Formula; Space group; Method; Remark; Result
Ti15Sn4OsO40(010) surface; P-1; r2SCAN meta-GGA; may be polar; surface energy per unit area 1.00 J/m^2
Mg3Cr2O9; Cmcm; r2SCAN meta-GGA; -; magnetic moment per atom 0.00 μB per atom
Y5Ga4; Pnma; r2SCAN meta-GGA; -; formation enthalpy -0.69 eV per atom
C14 Nb2Ni3Si; -; r2SCAN meta-GGA; -; formation enthalpy -0.50 eV per atom